- Ni segregant at the Σ3 (111)[1-10] STGB in bcc Mo, one solute atom per 0.69 nm²: r2SCAN (remark: not checked against measurements) FS segregation energy with the solute staying at the site exposed by cleavage, substitutional site in bulk Mo as zero (negative = bound) -1.18 eV
- Si impurity at the coincidence interface of (110)-oriented Mo and (0001)-oriented Ru, one solute atom per 1.05 nm², matched at 15:16 surface cells, rotated by 24.7°, Ru strained by 3% and 0.9%: r2SCAN (remark: not checked against measurements; an idealized interface, with no sites tried inside the Ru) ΔE_seg (free surface) for a solute moving from a bulk Mo substitutional site onto the Mo fracture surface, negative if bound -1.18 eV
- Al segregated to the coincidence interface between Mo(110) and Si-terminated 3C-SiC(111), one solute atom per 0.84 nm², matched at 6:5 surface cells, rotated by 19.5°, SiC strained by 2.3% and 0.2%: r2SCAN (remark: not checked against measurements; an idealized interface, with no sites tried inside the SiC; includes a transfer of charge that parted faces wouldn't have) solute free-surface segregation energy, SiC fracture surface vs bulk Mo substitutional site (negative if favourable) -0.63 eV
- chlorine at the coincidence-lattice interface between the (001) faces of Mo and TiN, one solute atom per 0.79 nm², matched at 8:9 surface cells, rotated by 45°, TiN strained by -0.7% and -0.7%: r2SCAN (remark: not checked against measurements; an idealized interface, with no sites tried inside the TiN) ΔE_seg (free surface) for a solute moving from a bulk Mo substitutional site onto the Mo fracture surface, negative if bound -6.81 eV